DFT results

GGA-PBEsol predicts that monoclinic SbVSe2Te2 (space group P2/m, monoclinic) (ε_biax = +1% in the (100) plane) (remark: doubtful) has an E(ε) − E(0) of 1.566 meV/atom.
PET-OMAD-S (machine-learned potential) gives trigonal ZnMg2O3 (space group P-3m1, trigonal) (+2% (0001) biaxial strain, out-of-plane dimension fixed) an E(ε) − E(0) of 8.160 meV/atom and an average in-plane stress (tensile positive) of 5.555 GPa.
GGA-PBEsol gives CsRb3H4 (space group Pm-3m) (+1.5% uniaxial strain along [110], other dimensions held) an E(ε) − E(0) of 0.343 meV/atom and a uniaxial tensile stress (negative in compression) of 0.329 GPa.
GFN1-xTB (tight binding) predicts that 4H-silicon carbide (uniaxial [1-100] strain of +2.4%) has an E(ε) − E(0) of 6.986 meV/atom and a uniaxial tensile stress (negative in compression) of 8.243 GPa.